Simulation summary

Compound & Space group & Functional & Lattice parameter a [angstrom] & c [angstrom] & lab value \\
\hline
1T-HfS2 & P-3m1 & PBE+D3(BJ) & 3.607 & 5.758 & a = 3.635, c = 5.837 Å (octahedral coordination) \\